Simulation summary

r2SCAN+rVV10 predicts that C9H10BF3N3P (space group P21) has an average Bader volume of C of 10.8 Å3, an average Bader volume of H of 6.3 Å3, an average Bader volume of B of 1.2 Å3, an average Bader volume of P of 22.4 Å3, an average Bader volume of N of 11.4 Å3 and an average Bader volume of F of 16.2 Å3.

r2SCAN meta-GGA gives NbV6Ru5 (space group Cmmm) an average Bader volume of Nb of 15.0 Å3, an average Bader volume of V of 9.7 Å3 and an average Bader volume of Ru of 18.1 Å3.

r2SCAN meta-GGA predicts that Y3IrPdAl2Sn2 (space group Amm2) has an average Bader volume of Y of 16.2 Å3, an average Bader volume of Ir of 33.7 Å3, an average Bader volume of Pd of 23.6 Å3, an average Bader volume of Al of 11.0 Å3 and an average Bader volume of Sn of 33.9 Å3.

r2SCAN meta-GGA predicts that ScHfRhPt (space group F-43m) has an average Bader volume of Sc of 10.0 Å3, an average Bader volume of Hf of 13.3 Å3, an average Bader volume of Rh of 21.9 Å3 and an average Bader volume of Pt of 24.7 Å3.